DFT results

We ran MACE-MPA-0 (machine-learned potential) on orthorhombic PtRu3Zr2Si3 [Amm2] and found that its G_Hill is 73.87 GPa, its Young's modulus (Voigt–Reuss–Hill average) is 197.7 GPa, its Poisson's ratio (Hill) is 0.338, its speed of sound (longitudinal, polycrystalline) is 5.725 km/s, its S-wave velocity of the polycrystalline material is 2.831 km/s and its Debye temperature Θ_D from the average sound velocity is 381.0 K.

We ran PBEsol on SrMg2TeO6 [R-3] and found that its G_Hill is 71.00 GPa, its Young's modulus (Voigt–Reuss–Hill average) is 179.3 GPa, its elastic stiffness coefficient c11 is 228.5 GPa, its elastic stiffness coefficient c12 is 79.55 GPa and its elastic stiffness coefficient c13 is 66.68 GPa.

We ran PBEsol on monoclinic Al2Ge2O7 [C2/m] and found that its G_Hill is 74.77 GPa, its Young's modulus (Voigt–Reuss–Hill average) is 196.0 GPa, its Poisson's ratio (Hill) is 0.311, its speed of sound (longitudinal, polycrystalline) is 7.904 km/s and its S-wave velocity of the polycrystalline material is 4.140 km/s.

We ran SevenNet-l3i5 (machine-learned potential) on trigonal Zn7MgS2O6 [P3m1] and found that its G_Hill is 33.36 GPa, its Young's modulus (Voigt–Reuss–Hill average) is 90.33 GPa, its elastic stiffness coefficient c11 is 145.5 GPa, its elastic stiffness coefficient c12 is 86.63 GPa, its elastic stiffness coefficient c13 is 74.12 GPa and its elastic stiffness coefficient c33 is 167.2 GPa.

We ran PBEsol on trigonal Cd2MgO3 [P-3m1] and found that its G_Hill is 61.86 GPa, its Young's modulus (Voigt–Reuss–Hill average) is 162.8 GPa, its elastic stiffness coefficient c11 is 225.2 GPa, its elastic stiffness coefficient c12 is 101.1 GPa and its elastic stiffness coefficient c13 is 105.9 GPa.

We ran SevenNet-l3i5 (machine-learned potential) on monoclinic Au2RbCs3P2 [Pm] and found that its G_Hill is 4.09 GPa, its Young's modulus (Voigt–Reuss–Hill average) is 11.10 GPa, its Poisson's ratio (Hill) is 0.358, its speed of sound (longitudinal, polycrystalline) is 1.851 km/s, its S-wave velocity of the polycrystalline material is 0.869 km/s and its Debye temperature Θ_D from the average sound velocity is 88.16 K.

When monoclinic ordered Ge0.75Sn0.25O2 [P2/m] is calculated with PET-OMAD-S (machine-learned potential), the G_Hill is 120.9 GPa, the Young's modulus (Voigt–Reuss–Hill average) is 305.6 GPa, the Poisson's ratio (Hill) is 0.264, the speed of sound (longitudinal, polycrystalline) is 7.688 km/s, the S-wave velocity of the polycrystalline material is 4.354 km/s and the Debye temperature Θ_D from the average sound velocity is 667.2 K.

When orthorhombic GaZn3Ti2 [Pmm2] is calculated with MACE-MPA-0 (machine-learned potential), the G_Hill is 76.61 GPa, the Young's modulus (Voigt–Reuss–Hill average) is 186.7 GPa, the Poisson's ratio (Hill) is 0.218, the speed of sound (longitudinal, polycrystalline) is 5.680 km/s, the S-wave velocity of the polycrystalline material is 3.410 km/s and the Debye temperature Θ_D from the average sound velocity is 453.5 K.